formula; case; theory; density of states within about 0.4 eV of the Fermi energy [states/eV per atom]; near-EF spin polarization [%]; net magnetic moment of the simulation cell (spin only) [μB]; largest single-site spin moment (m_max) [μB]
L12 VRh3; iron at the vanadium position (Fe_V), dopant: Fe, 12.5%; WC; 0.799; 4.78; 4.072; 3.122